Within MACE-MPA-0 (machine-learned potential), MoPt7 intermetallic [I4/mmm] is found to have a B0 of 262 GPa.

AlMo3 [Fm-3m] was studied in vdW-DF3-opt2, where its B0 equals 222 GPa.

Within r2SCAN meta-GGA, SrB2S4 [I4/m] is found to have a B0 of 34 GPa.

Li2TeI6 [R-3] was studied in HSE06+D3, where its B0 equals 10 GPa.

Mo3Si2 [P4/mbm] was studied in DFT (PBEsol), where its B0 equals 243 GPa.

Within PET-MAD-S 1.6 (machine-learned potential), ZrTa2W8 intermetallic [C2/m] is found to have a B0 of 199 GPa.

Within DFT-LDA, cadmium mercury sulfide (Cd2HgS3) [P3m1] is found to have a B0 of 65 GPa.

nickel thallium fluoride (NiTl2F6) [P-3m1] was studied in DFT (PBEsol), where its B0 equals 30 GPa.

Within HSE06 hybrid DFT, PtCuSn6 intermetallic [R-3] (on the lattice of PtAgSn6) is found to have a B0 of 49 GPa.

Within r2SCAN meta-GGA, PbSi4O9 [P-6c2] is found to have a B0 of 151 GPa.

Within Stillinger-Weber (force field), Cd3Hg3Se5Te [P3m1] is found to have a B0 of 50 GPa.

Within DFT (PBEsol), SrPbIn2Al2Te8 [P422] is found to have a B0 of 27 GPa.

WPdNi6 [P4/mmm] was studied in PET-OMat-S (machine-learned potential), where its B0 equals 204 GPa.

LaRu2FeO6 [R3] was studied in PET-OMat-S (machine-learned potential), where its B0 equals 169 GPa.

RuTi4Al5 intermetallic [P4/mmm] was studied in PET-MAD-S 1.6 (machine-learned potential), where its B0 equals 120 GPa.

K2HgSiTe4 [I-42m] was studied in DFT (PBEsol), where its B0 equals 19 GPa.